Simulation summary

interstitial H in amorphous SnO2, charge -1, with H bonded to Sn at 1.72 Å, and 2.81 Å from the nearest O by r2SCAN (remark: a learned potential made the glass; this method's wavenumbers just missed their lab check) => highest harmonic wavenumber of H 1873 cm-1, Bader charge of H -0.33 e
H_i defect in amorphous In-Y oxide, cation ratio In:Y = 5:1, charge state -1, H bonded to two In atoms (1.83 and 1.87 Å), closest O 2.37 Å away from H by r2SCAN (remark: a learned potential made the glass; this method's wavenumbers just missed their lab check) => highest harmonic wavenumber of H 1673 cm-1, Bader charge of H -0.43 e